First-principles data

* Fm-3m HoTe(100) on Pnma Sb2Se3(100): r2SCAN+rVV10 (remark: this method failed a lab check: work of separation) work of separation 0.790 J/m²
* R-3 ZnPdF6(0001) on P42/mnm SnO2(100): r2SCAN+rVV10 work of separation 0.549 J/m², shortest distance across 1.94 Å, interface dipole 2.94 eV
* P3₁21 tellurium(101̄0) covered by R3̄m molybdenum diboride (101̄1): r2SCAN+rVV10 shortest distance across 2.23 Å, interface dipole -0.120 eV
* P3̄m1 CaMg₂Bi₂(0001) covered by Fm3̄m calcium(111): r2SCAN+rVV10 (remark: this method failed a lab check: work of separation) work of separation 0.928 J/m²
* strontium(111)–dimolybdenum carbide (111) interface: r2SCAN+rVV10 work of separation 2.14 J/m², contact angle 0 degrees, spacing 1.92 Å
* Pmc2₁ ScAlN₂(010) [wurtzite (10-10)] covered by Fd3̄m carbon(100): r2SCAN+rVV10 work of separation 2.70 J/m², shortest distance across 1.53 Å, interface dipole 3.49 eV
* P4₂/mnm magnesium hydride (100)/Fm3̄m germanium telluride (100) heterostructure: r2SCAN+rVV10 with HSE06 band edges valence offset (film less substrate) -3.37 eV, conduction offset (film less substrate) 1.23 eV
* F4̄3m boron arsenide (110) covered by F4̄3m NdPdBi(110): r2SCAN+rVV10 work of separation 1.45 J/m², shortest distance across 2.47 Å, interface dipole -1.20 eV